DFT results

formula, space group, method, transverse speed of sound in a polycrystal [km/s], elastic Debye temperature [K]
CuAlSeS, Cm, SevenNet-0 (machine-learned potential), 2.281, 278.9
Zn2SnPbSb4, I-4, SevenNet-l3i5 (machine-learned potential), 1.264, 132.0
Ag4Cd2Si2SeS7, Pm, PET-OMat-S (machine-learned potential), 1.909, 224.3
K2Li2TiTe4, C222, GGA-PBEsol, 1.362, 143.0
Ta4CuNi2, Cmmm, SevenNet-l3i5 (machine-learned potential), 2.090, 284.4
BaHfSbP, Cm, SevenNet-l3i5 (machine-learned potential), 1.982, 215.2
Cs2MgZnSTe2, Cm, GGA-PBEsol, 1.599, 163.3
CsK3Au2P2, Pm, GGA-PBEsol, 1.312, 142.5
AgCuAlGaTe4, I-4, LDA, 1.956, 215.2
RuCoPbO6, P312, GGA-PBEsol, 2.696, 388.6
V2MoP3, R32, PET-OMAD-S (machine-learned potential), 4.604, 640.5
KSnH, P21/m, GGA-PBEsol, 1.721, 191.1
Fe2Ni3Pt, P4/mmm, GGA-PBEsol, 2.913, 428.4
Zr2TeS, Pmc21, GGA-PBEsol, 2.612, 311.3
Cd5ZnS4Te2, Cm, GGA-PBEsol, 1.812, 203.3
GaSbSSe3, P1, HSE, 1.520, 160.9